Compound & Space group & Functional & Remark & Result \\
\hline
LaTiCoAu & Amm2, #38 & GGA-PBEsol & - & ΔE$_f$ -0.16 eV per atom \\
MgZnSn$_2$O$_6$ & R3, #146 & r2SCAN meta-GGA & without LO-TO splitting & ω$_{max}$(Γ) 636 cm^-1 \\